free-standing HfO₂ slab (parent phase: monoclinic P21/c, orientation: (010), cation layers: 6), HF coverage of 1 per 26 Å² on each side by r²SCAN on r²SCAN+rVV10 geometries (remark: not checked against measurements; sensitive to the arrangement of H) -> magnitude of the difference between its faces' vacuum levels 0.00 eV
free-standing brookite TiO₂(100) slab with 6 cation layers, indexed in a 9.2 × 5.4 × 5.1 Å basis, double-sided HF adsorption, 1 per side per 28 Å² cell by HSE06 on r²SCAN+rVV10 geometries (remark: not checked against measurements; sensitive to the arrangement of H) -> magnitude of the difference between its faces' vacuum levels 0.00 eV, change in ionisation energy from the bare film (from the bulk band edge, mean of both faces) 0.21 eV
free-standing Hf₀.₅Zr₀.₅O₂ slab (parent phase: monoclinic P21/c, orientation: (001), cation layers: 6), Hf and Zr ordered in alternating planes, 1 × (O → NH) per face per 27 Å² surface cell by LDA on r²SCAN+rVV10 geometries (remark: not checked against measurements; sensitive to the arrangement of H) -> magnitude of the difference between its faces' vacuum levels 0.11 eV
substrate-free ZrO₂ film 5 cation layers thick, cut parallel to the (211) plane of the antipolar Pbca crystal, indexed in a 10.1 × 5.3 × 5.1 Å basis, double-sided H₂O adsorption, 4 per side per 91 Å² cell by r²SCAN on r²SCAN+rVV10 geometries (remark: not checked against measurements; sensitive to the arrangement of H) -> magnitude of the difference between its faces' vacuum levels 0.00 eV
freestanding (101)-oriented rutile GeO₂ (P42/mnm) film 6 cation layers thick, 2×1 in-plane cell, uptake of 5 H₂O per face per 46 Å² by LDA on r²SCAN+rVV10 geometries (remark: not checked against measurements; some molecules are loosely bound and turn easily; sensitive to the arrangement of H) -> magnitude of the difference between its faces' vacuum levels 0.00 eV
free-standing β-Ga₂O₃ (010) slab (C2/m phase) with 10 cation layers, indexed in a 12.2 × 3.0 × 5.8 Å basis, double-sided HF adsorption, 7 per side per 69 Å² cell by LDA on r²SCAN+rVV10 geometries (remark: not checked against measurements; sensitive to the arrangement of H) -> magnitude of the difference between its faces' vacuum levels 0.00 eV
unsupported 6-cation-layer slab model of the (100) surface of cubic fluorite CeO₂ (Fm-3m), H₂O coverage of 3 per 29 Å² on each side by r²SCAN on r²SCAN+rVV10 geometries (remark: not checked against measurements; some molecules are loosely bound and turn easily; sensitive to the arrangement of H) -> magnitude of the difference between its faces' vacuum levels 0.28 eV
freestanding (100)-oriented rutile SnO₂ (P42/mnm) film 6 cation layers thick, 2×1 in-plane cell, uptake of 2 NH₃ per face per 30 Å² by r²SCAN+rVV10 (remark: not checked against measurements; sensitive to the arrangement of H) -> magnitude of the difference between its faces' vacuum levels 0.00 eV, change in ionisation energy from the bare film (from the bulk band edge, mean of both faces) -3.50 eV
freestanding (011̄2)-oriented α-Al₂O₃ (corundum structure, R3̄c) film 8 cation layers thick, indexed in a 4.8 × 4.8 × 13.0 Å basis, double-sided NH₃ adsorption, 1 per side per 24 Å² cell by r²SCAN+rVV10 (remark: not checked against measurements; sensitive to the arrangement of H) -> magnitude of the difference between its faces' vacuum levels 0.01 eV, change in ionisation energy from the bare film (from the bulk band edge, mean of both faces) -2.55 eV